First-principles data

| Formula | Symmetry | Case | Method | Remark | Result |
|---|---|---|---|---|---|
| hexagonal Zr2TiAl3 | P63/mmc | - | r2SCAN+SOC | - | electronic density of states near the Fermi level (within about 0.4 eV) 0.862 states/eV per atom |
| monoclinic TaW3S3Se5 | Cm | neutral tantalum interstitial, cell size N_atoms = 24 | optB88-vdW | doubtful: the cells may differ in a second way, such as a distortion that only some of them made, so their differences needn't come from the stated change | electronic density of states near the Fermi level (within about 0.4 eV) 0.277 states/eV per atom |
| orthorhombic Hf3VCN3 | Amm2 | - | DFT (LDA) | - | electronic density of states near the Fermi level (within about 0.4 eV) 0.392 states/eV per atom; electron spin polarization in an energy window around E_F 6.85 %; largest local spin magnetic moment μ_spin 0.723 Bohr magnetons |
| Pt2Cu3 | P42/m | Ga substituting for Pt, 1 in 12 | DFT (r2SCAN) | - | electronic density of states near the Fermi level (within about 0.4 eV) 0.466 states/eV per atom |
| trigonal Hf5Se7Te3 | P3m1 | - | BEEF-vdW | - | electronic density of states near the Fermi level (within about 0.4 eV) 0.228 states/eV per atom |
| orthorhombic Ti3AuC | Cmcm | neutral titanium-on-gold antisite defect, cell size N_atoms = 30 | DFT-PBEsol | - | electronic density of states near the Fermi level (within about 0.4 eV) 0.828 states/eV per atom |
| Zr4MoIn3 | P4/mmm | neutral Mo interstitial, 32-atom cell | HSE12s | - | electronic density of states near the Fermi level (within about 0.4 eV) 0.463 states/eV per atom |
| full-Heusler MnFe2Si | - | lithium dopant on an iron site, site fraction 1/16 | optPBE-vdW | - | electronic density of states near the Fermi level (within about 0.4 eV) 0.777 states/eV per atom; electron spin polarization in an energy window around E_F 80.84 %; net μ_spin per cell 23 Bohr magnetons; largest local spin magnetic moment μ_spin 2.611 Bohr magnetons |
| Ti4Nb3 | P21/m | - | hybrid DFT (HSE06) | - | electronic density of states near the Fermi level (within about 0.4 eV) 1.095 states/eV per atom |
| orthorhombic MgRuO4 | Pnc2 | neutral missing magnesium atom, cell size N_atoms = 24 | DFT-PBEsol | - | electronic density of states near the Fermi level (within about 0.4 eV) 0.473 states/eV per atom |
| orthorhombic Sr2NiSi3 | Pmm2 | - | DFT (r2SCAN) | - | electronic density of states near the Fermi level (within about 0.4 eV) 0.387 states/eV per atom |
| monoclinic Pt2Cu | C2/m | zinc dopant on a copper site (next to 2 Cu and 10 Pt), with 8.33% zinc | HSE12 | - | electronic density of states near the Fermi level (within about 0.4 eV) 0.472 states/eV per atom |
| rhombohedral Pb2TaRuO6 | R-3 | bismuth dopant on a lead site, site fraction 1/6 | DFT-PBEsol | - | electronic density of states near the Fermi level (within about 0.4 eV) 0.355 states/eV per atom; electron spin polarization in an energy window around E_F -39.53 %; net μ_spin per cell 1.987 Bohr magnetons; largest local spin magnetic moment μ_spin 0.481 Bohr magnetons |
| tetragonal TiCoPdGa | I-4m2 | zinc dopant on a gallium site, site fraction 1/8 | HISS | - | electronic density of states near the Fermi level (within about 0.4 eV) 0.193 states/eV per atom |
| Mn6CoPt | P4/mmm | Ir substituting for Co, 1 in 4 | DFT (LDA) | doubtful | electronic density of states near the Fermi level (within about 0.4 eV) 1.499 states/eV per atom; electron spin polarization in an energy window around E_F 4.62 %; net μ_spin per cell 7.713 Bohr magnetons; largest local spin magnetic moment μ_spin 0.882 Bohr magnetons |
| HfGaAl | P4/nmm | - | AM05 | - | electronic density of states near the Fermi level (within about 0.4 eV) 0.401 states/eV per atom |